| Crystal | Space group | Theory | Frequency of the lowest Γ-point optical mode (negative values denote imaginary frequencies) [cm⁻¹] |
|---|---|---|---|
| Hf2ZrMoSi4 | Pmmm, No. 47 | PET-OMAD-S (machine-learned potential) | -132.0 |